Compound & Space group & Functional & Result \\
\hline
FeCuZn & Pbcm & r²SCAN & worst-axis ρ0λ 39.8 ×10⁻¹⁶ Ω m² \\
CuMnS2 & P-4m2 & r²SCAN & worst-axis ρ0λ 26.1 ×10⁻¹⁶ Ω m²; degree of spin polarization of the current 100 % \\
Sc₅Fe₂Cu & I4/mcm & r²SCAN & worst-axis ρ0λ 38.1 ×10⁻¹⁶ Ω m²; degree of spin polarization of the current 20 % \\
Ba₂Pt₆BSb & R-3m & r²SCAN & worst-axis ρ0λ 45.4 ×10⁻¹⁶ Ω m² \\